First-principles data

Task: estimate the PBEsol result for NaLiAs2Se4 [Cm].
Answer: mean electron effective mass 0.13 m_e

Q: What does PBEsol give for Mg2Cd3S4Te [I-4m2]?
A: The mean electron effective mass is 0.15 m_e.

Task: estimate the r2SCAN result for BAl6PAs6 [Imm2].
Answer: mean electron effective mass 0.28 m_e

Task: estimate the r2SCAN+rVV10 result for GeBiSbTe4 [R-3m] (under uniaxial strain of +2% in the [1-100] direction).
Answer: mean electron effective mass 0.14 m_e

Q: What does PBEsol give for AlN [F-43m]?
A: The mean electron effective mass is 0.37 m_e.

Task: estimate the LDA result for In4Ga4P5As3 [P1].
Answer: mean electron effective mass 0.05 m_e

Task: estimate the PBEsol result for a sheet of In3Al2GaO6.
Answer: mean electron effective mass 1.47 m_e

Q: What does WC give for CuBiNCl [R3m] (remark: doubtful: the gap is so narrow that the bands may be inverted)?
A: The mean electron effective mass is 0.29 m_e.

Q: What does PBE give for cubic perovskite cesium cadmium fluoride (-0.8% isotropic strain within the (001) plane)?
A: The mean electron effective mass is 0.41 m_e.

Task: estimate the WC result for scandium aluminate [I4/mcm] (at a pressure of 4 GPa).
Answer: mean electron effective mass 1.14 m_e

Q: What does LDA give for high-temperature Ru2Ge3 (+0.75% isotropic strain within the (001) plane) (remark: doubtful: the gap is so narrow that the bands may be inverted)?
A: The mean electron effective mass is 2.06 m_e.

Task: estimate the PBEsol result for Li8S3O [Pm-3m] (+1.5% isotropic strain within the (001) plane).
Answer: mean electron effective mass 0.46 m_e

Task: estimate the PBE result for Al2PAs [R3m].
Answer: mean electron effective mass 0.32 m_e

Q: What does GLLB-SC give for InGaN2 [Cm] (under uniaxial strain of +3% in the [100] direction)?
A: The mean electron effective mass is 0.08 m_e.

Q: What does LDA give for GeSi3 [Cm] (+1.5% strain along the [100] axis, no transverse cell relaxation)?
A: The mean electron effective mass is 0.28 m_e.

Q: What does PBEsol give for BaSrHf2O6 [P4/mmm] (-3% isotropic strain within the (110) plane)?
A: The mean electron effective mass is 0.43 m_e.